DFT results

Crystal, Functional, Remark, Rate per path of hopping in the second easiest direction (25 °C) [s⁻¹], Rate per path of hopping in the second easiest direction (100 °C) [s⁻¹], Rate per path of hopping in the second easiest direction (250 °C) [s⁻¹], Rate per path of hopping in the second easiest direction (400 °C) [s⁻¹]
"a single Ga adatom on Si(100)-(2×1), with one H on each dimer atom", transition-state theory on PBEsol with r²SCAN+rVV10's prefactor, the same calculation in r2SCAN+rVV10 missed its lab check on barriers, 720000, 1.3e+07, 3.7e+08, 2.4e+09